When an added S atom in NiSi (Pnma) (having taken the site of one Ni, which it pushed off) is calculated with DFT (r2SCAN) (remark: not checked against measurements; a host atom left its site as it relaxed), the formation energy relative to that of S's most stable site (extreme Ni-rich limit, where a native defect costs no energy) is 3.54 eV, the formation energy relative to that of S's most stable site (extreme Si-rich limit, where a native defect costs no energy) is 1.91 eV and the formation energy relative to that of S's most stable site (chemical potentials midway between their two extremes) is 2.48 eV.